DFT results

| Crystal | Space group | Theory | Result |
|---|---|---|---|
| Na2LiFe3O6 | No. 12 | HSE06 | average bond length from Na to its 6 closest atoms 2.318 Å; average bond length from Li to its 6 closest atoms 2.276 Å |
| NaICl2 | No. 15 | r2SCAN | average bond length from Na to its 6 closest atoms 2.873 Å |